First-principles data

According to GGA-PBEsol, the Mn–vacancy pair in face-centered cubic Ir (ground-state configuration along the migration path) (remark: a rival form or path lies close; this method missed its lab check) has a lowest principal value of the force dipole tensor (positive when it dilates the crystal) of -17.8 eV, an intermediate eigenvalue of the elastic dipole tensor (positive for lattice expansion) of -17.5 eV and a highest principal component of the elastic dipole tensor, P_max (positive for expansion of the host) of -16.6 eV.
According to HSE, a Ga vacancy defect in InGaZnO₄ (No. 10) (cation-ordered structure, lowest-energy configuration for each charge state) (remark: a doubtful state; the supercell may bias an open shell's anisotropy; not checked against measurements) has a P_min (q = 0), lowest principal value of the elastic dipole tensor P_ij (P > 0 for expansion) of 3.8 eV, a middle principal value of the elastic dipole tensor P_ij at q = 0 (positive = expands the crystal) of 9.8 eV and a largest principal value of the elastic dipole tensor in charge state 0 (positive for lattice expansion) of 10.1 eV.
According to HSE, C substituting for O in sapphire (Al₂O₃) (lowest-energy structure taken separately for each charge) (remark: the supercell may bias an open shell's anisotropy; not checked against measurements) has a P_min (q = 0), lowest principal value of the elastic dipole tensor P_ij (P > 0 for expansion) of 4.3 eV, a middle principal value of the elastic dipole tensor P_ij at q = 0 (positive = expands the crystal) of 4.7 eV and a largest principal value of the elastic dipole tensor in charge state 0 (positive for lattice expansion) of 16.7 eV.
At the HSE level, P on N's site in β-Si3N4 (P63/m) (in its lowest form at each charge) (remark: not checked against measurements) shows a lowest principal value of the force dipole tensor at defect charge q = +2, Fermi level at the top of the valence band (positive when it dilates the crystal) of -0.9 eV, a middle principal elastic dipole moment at charge +2, Fermi level at VBM (sign convention: positive expands the crystal) of 29.6 eV and a largest principal value of the elastic dipole tensor in charge state +2 with the Fermi level at the VBM (positive for lattice expansion) of 29.6 eV.
According to HSE, interstitial Au in wurtzite GaN (P63mc) (in the lowest form on its migration path) (remark: not checked against measurements) has a lowest principal value of the force dipole tensor at defect charge q = +1, Fermi level at the top of the valence band (positive when it dilates the crystal) of 23.2 eV, a middle principal elastic dipole moment at charge +1, Fermi level at VBM (sign convention: positive expands the crystal) of 26.7 eV and a largest principal value of the elastic dipole tensor in charge state +1 with the Fermi level at the VBM (positive for lattice expansion) of 36.5 eV.
At the r²SCAN level, Al substituting for Ni in MnP-type NiSi (remark: not checked against measurements) shows a lowest principal value of the force dipole tensor (positive when it dilates the crystal) of 6.2 eV, an intermediate eigenvalue of the elastic dipole tensor (positive for lattice expansion) of 9.0 eV and a highest principal component of the elastic dipole tensor, P_max (positive for expansion of the host) of 11.0 eV.
According to r²SCAN, a pair made of N substituting for C and a C vacancy defect in 4H-SiC (lowest-energy structure taken separately for each charge) (remark: not checked against measurements) has a lowest principal value of the force dipole tensor at defect charge q = -1, Fermi level at the top of the valence band (positive when it dilates the crystal) of -26.1 eV, a middle principal elastic dipole moment at charge -1, Fermi level at VBM (sign convention: positive expands the crystal) of 2.5 eV and a largest principal value of the elastic dipole tensor in charge state -1 with the Fermi level at the VBM (positive for lattice expansion) of 17.3 eV.
According to DD-r²SCAN, vanadium (V, which isn't a vacancy) on La's site in hexagonal La2O3 (P-3m1) (in its lowest form at each charge) (remark: not checked against measurements) has a lowest principal value of the force dipole tensor at defect charge q = +2, Fermi level at the top of the valence band (positive when it dilates the crystal) of -5.1 eV, a middle principal elastic dipole moment at charge +2, Fermi level at VBM (sign convention: positive expands the crystal) of -5.1 eV and a largest principal value of the elastic dipole tensor in charge state +2 with the Fermi level at the VBM (positive for lattice expansion) of 8.3 eV.
According to GGA-PBEsol, Pd substituting for Al in C16 CuAl₂ (remark: not checked against measurements) has a lowest principal value of the force dipole tensor (positive when it dilates the crystal) of -5.8 eV, an intermediate eigenvalue of the elastic dipole tensor (positive for lattice expansion) of -1.7 eV and a highest principal component of the elastic dipole tensor, P_max (positive for expansion of the host) of 1.1 eV.
At the HSE level, a pair made of a native O interstitial and a native O interstitial in m-HfO₂ (lowest-energy structure taken separately for each charge) (remark: the supercell may bias an open shell's anisotropy; not checked against measurements) shows a lowest principal value of the force dipole tensor at defect charge q = +1, Fermi level at the top of the valence band (positive when it dilates the crystal) of 6.5 eV, a middle principal elastic dipole moment at charge +1, Fermi level at VBM (sign convention: positive expands the crystal) of 14.2 eV and a largest principal value of the elastic dipole tensor in charge state +1 with the Fermi level at the VBM (positive for lattice expansion) of 16.2 eV.
According to DD-r²SCAN, Bi on Si's site next to interstitial H in diamond cubic Si (Fd-3m) (in its lowest form at each charge) has a P_min (q = 0), lowest principal value of the elastic dipole tensor P_ij (P > 0 for expansion) of 9.8 eV, a middle principal value of the elastic dipole tensor P_ij at q = 0 (positive = expands the crystal) of 9.8 eV and a largest principal value of the elastic dipole tensor in charge state 0 (positive for lattice expansion) of 11.9 eV.
According to DD-r²SCAN, Re substituting for Si in α-quartz SiO₂ (lowest-energy structure taken separately for each charge) (remark: the supercell may bias an open shell's anisotropy; not checked against measurements) has a lowest principal value of the force dipole tensor at defect charge q = +1, Fermi level at the top of the valence band (positive when it dilates the crystal) of -1.4 eV, a middle principal elastic dipole moment at charge +1, Fermi level at VBM (sign convention: positive expands the crystal) of 2.2 eV and a largest principal value of the elastic dipole tensor in charge state +1 with the Fermi level at the VBM (positive for lattice expansion) of 3.2 eV.
According to r²SCAN, a pair made of F substituting for O and antisite O on the N sublattice in sinoite (Si₂N₂O) (lowest-energy structure taken separately for each charge) (remark: not checked against measurements) has a lowest principal value of the force dipole tensor at defect charge q = -2, Fermi level at the top of the valence band (positive when it dilates the crystal) of -11.7 eV, a middle principal elastic dipole moment at charge -2, Fermi level at VBM (sign convention: positive expands the crystal) of 11.8 eV and a largest principal value of the elastic dipole tensor in charge state -2 with the Fermi level at the VBM (positive for lattice expansion) of 21.7 eV.
According to r²SCAN, a pair made of B substituting for Ge and P substituting for Ge in zinc blende Si₀.₅Ge₀.₅ (ordered alloy, lowest-energy configuration for each charge state) (remark: not checked against measurements) has a P_min (q = 0), lowest principal value of the elastic dipole tensor P_ij (P > 0 for expansion) of -14.6 eV, a middle principal value of the elastic dipole tensor P_ij at q = 0 (positive = expands the crystal) of -14.4 eV and a largest principal value of the elastic dipole tensor in charge state 0 (positive for lattice expansion) of -14.0 eV.
At the r²SCAN level, Mn substituting for Zr in monoclinic ZrO₂ (No. 14) (lowest-energy structure taken separately for each charge) (remark: the supercell may bias an open shell's anisotropy; not checked against measurements) shows a lowest principal value of the force dipole tensor at defect charge q = -1, Fermi level at the top of the valence band (positive when it dilates the crystal) of -6.3 eV, a middle principal elastic dipole moment at charge -1, Fermi level at VBM (sign convention: positive expands the crystal) of 0.5 eV and a largest principal value of the elastic dipole tensor in charge state -1 with the Fermi level at the VBM (positive for lattice expansion) of 1.3 eV.
At the HSE level, a pair made of N substituting for O and the H interstitial in β-Ga₂O₃ (No. 12) (lowest-energy structure taken separately for each charge) (remark: not checked against measurements) shows a P_min (q = 0), lowest principal value of the elastic dipole tensor P_ij (P > 0 for expansion) of 2.1 eV, a middle principal value of the elastic dipole tensor P_ij at q = 0 (positive = expands the crystal) of 4.1 eV and a largest principal value of the elastic dipole tensor in charge state 0 (positive for lattice expansion) of 5.1 eV.
According to DD-r²SCAN, a pair made of a Ge vacancy defect and the H interstitial in tetragonal GeO₂ (lowest-energy structure taken separately for each charge) (remark: the supercell may bias an open shell's anisotropy; not checked against measurements) has a lowest principal value of the force dipole tensor at defect charge q = -2, Fermi level at the top of the valence band (positive when it dilates the crystal) of 0.6 eV, a middle principal elastic dipole moment at charge -2, Fermi level at VBM (sign convention: positive expands the crystal) of 9.9 eV and a largest principal value of the elastic dipole tensor in charge state -2 with the Fermi level at the VBM (positive for lattice expansion) of 14.6 eV.
At the DD-r²SCAN level, a pair made of Zn substituting for Al and the H interstitial in wurtzite AlN (No. 186) (lowest-energy structure taken separately for each charge) (remark: not checked against measurements) shows a P_min (q = 0), lowest principal value of the elastic dipole tensor P_ij (P > 0 for expansion) of 9.7 eV, a middle principal value of the elastic dipole tensor P_ij at q = 0 (positive = expands the crystal) of 9.7 eV and a largest principal value of the elastic dipole tensor in charge state 0 (positive for lattice expansion) of 13.5 eV.
At the HSE level, the H interstitial in rhombohedral perovskite LaAlO₃ (lowest-energy structure taken separately for each charge) (remark: rough, as the host's stress is far from linear; not checked against measurements) shows a lowest principal value of the force dipole tensor at defect charge q = +1, Fermi level at the top of the valence band (positive when it dilates the crystal) of 1.3 eV, a middle principal elastic dipole moment at charge +1, Fermi level at VBM (sign convention: positive expands the crystal) of 3.0 eV and a largest principal value of the elastic dipole tensor in charge state +1 with the Fermi level at the VBM (positive for lattice expansion) of 11.0 eV.
At the DD-r²SCAN level, a pair made of a Ge vacancy and the O interstitial in diamond-cubic Ge (lowest-energy structure taken separately for each charge) shows a P_min (q = 0), lowest principal value of the elastic dipole tensor P_ij (P > 0 for expansion) of -11.2 eV, a middle principal value of the elastic dipole tensor P_ij at q = 0 (positive = expands the crystal) of -10.8 eV and a largest principal value of the elastic dipole tensor in charge state 0 (positive for lattice expansion) of 4.0 eV.
According to GGA-PBEsol, Pt on Al's site next to a vacancy of Al in Al (Fm-3m) (in the lowest form on its migration path) (remark: this method missed its lab check) has a lowest principal value of the force dipole tensor (positive when it dilates the crystal) of -7.8 eV, an intermediate eigenvalue of the elastic dipole tensor (positive for lattice expansion) of -5.1 eV and a highest principal component of the elastic dipole tensor, P_max (positive for expansion of the host) of -5.1 eV.
At the GGA-PBEsol level, Ta on Cu's site next to a vacancy of Cu in Cu (Fm-3m) (in the lowest form on its migration path) (remark: a rival form or path lies close; this method missed its lab check) shows a lowest principal value of the force dipole tensor (positive when it dilates the crystal) of 0.1 eV, an intermediate eigenvalue of the elastic dipole tensor (positive for lattice expansion) of 3.1 eV and a highest principal component of the elastic dipole tensor, P_max (positive for expansion of the host) of 4.4 eV.
At the HSE level, vanadium at a substitutional site in diamond (C) (lowest-energy structure taken separately for each charge) shows a P_min (q = 0), lowest principal value of the elastic dipole tensor P_ij (P > 0 for expansion) of 29.4 eV, a middle principal value of the elastic dipole tensor P_ij at q = 0 (positive = expands the crystal) of 29.4 eV and a largest principal value of the elastic dipole tensor in charge state 0 (positive for lattice expansion) of 36.2 eV.
According to r²SCAN, the H interstitial in wurtzite BeO (lowest-energy structure taken separately for each charge) (remark: not checked against measurements) has a lowest principal value of the force dipole tensor at defect charge q = +1, Fermi level at the top of the valence band (positive when it dilates the crystal) of 3.3 eV, a middle principal elastic dipole moment at charge +1, Fermi level at VBM (sign convention: positive expands the crystal) of 3.3 eV and a largest principal value of the elastic dipole tensor in charge state +1 with the Fermi level at the VBM (positive for lattice expansion) of 13.0 eV.
According to RPBE, Mo at a substitutional site in hcp Co (No. 194) (remark: this method missed its lab check) has a lowest principal value of the force dipole tensor (positive when it dilates the crystal) of 3.4 eV, an intermediate eigenvalue of the elastic dipole tensor (positive for lattice expansion) of 4.9 eV and a highest principal component of the elastic dipole tensor, P_max (positive for expansion of the host) of 4.9 eV.
According to r²SCAN, a pair made of O substituting for N and a N vacancy defect in theta-TaN (ground-state configuration along the migration path) (remark: a rival form or path lies close; a doubtful electronic state; not checked against measurements) has a lowest principal value of the force dipole tensor (positive when it dilates the crystal) of -0.4 eV, an intermediate eigenvalue of the elastic dipole tensor (positive for lattice expansion) of -0.4 eV and a highest principal component of the elastic dipole tensor, P_max (positive for expansion of the host) of 3.3 eV.
According to RPBE, a pair made of Ni substituting for Ti and a Ti vacancy defect in C54-TiSi₂ (ground-state configuration along the migration path) (remark: not checked against measurements) has a lowest principal value of the force dipole tensor (positive when it dilates the crystal) of -12.2 eV, an intermediate eigenvalue of the elastic dipole tensor (positive for lattice expansion) of -7.7 eV and a highest principal component of the elastic dipole tensor, P_max (positive for expansion of the host) of -4.0 eV.
According to r²SCAN, Mg on Hf's site in HfZrO4 (Pc) (an ordered alloy, in its lowest form at each charge) (remark: the supercell may bias an open shell's anisotropy; not checked against measurements) has a lowest principal value of the force dipole tensor at defect charge q = -1, Fermi level at the top of the valence band (positive when it dilates the crystal) of -3.0 eV, a middle principal elastic dipole moment at charge -1, Fermi level at VBM (sign convention: positive expands the crystal) of 2.8 eV and a largest principal value of the elastic dipole tensor in charge state -1 with the Fermi level at the VBM (positive for lattice expansion) of 5.0 eV.
According to GGA-PBEsol, a pair made of N substituting for O and an O vacancy defect in cubic Y₂O₃ (No. 206) (ground-state configuration along the migration path) (remark: a rival form or path lies close; not checked against measurements) has a lowest principal value of the force dipole tensor at defect charge q = +1, Fermi level at the top of the valence band (positive when it dilates the crystal) of -0.5 eV, a middle principal elastic dipole moment at charge +1, Fermi level at VBM (sign convention: positive expands the crystal) of 5.3 eV and a largest principal value of the elastic dipole tensor in charge state +1 with the Fermi level at the VBM (positive for lattice expansion) of 6.6 eV.
According to GGA-PBEsol, Be substituting for Sc in L12 Al₃Sc (remark: not checked against measurements) has a lowest principal value of the force dipole tensor (positive when it dilates the crystal) of -2.6 eV, an intermediate eigenvalue of the elastic dipole tensor (positive for lattice expansion) of -2.6 eV and a highest principal component of the elastic dipole tensor, P_max (positive for expansion of the host) of -1.7 eV.
At the HSE level, a pair made of O substituting for P and Si substituting for Ga in 3C-GaP (lowest-energy structure taken separately for each charge) (remark: not checked against measurements) shows a P_min (q = 0), lowest principal value of the elastic dipole tensor P_ij (P > 0 for expansion) of -16.5 eV, a middle principal value of the elastic dipole tensor P_ij at q = 0 (positive = expands the crystal) of -13.2 eV and a largest principal value of the elastic dipole tensor in charge state 0 (positive for lattice expansion) of 0.8 eV.
At the HSE level, a pair made of W substituting for Sn and a Sn vacancy defect in rutile SnO₂ (No. 136) (ground-state configuration along the migration path) (remark: not checked against measurements) shows a lowest principal value of the force dipole tensor at defect charge q = -2, Fermi level at the top of the valence band (positive when it dilates the crystal) of -0.3 eV, a middle principal elastic dipole moment at charge -2, Fermi level at VBM (sign convention: positive expands the crystal) of 4.1 eV and a largest principal value of the elastic dipole tensor in charge state -2 with the Fermi level at the VBM (positive for lattice expansion) of 8.3 eV.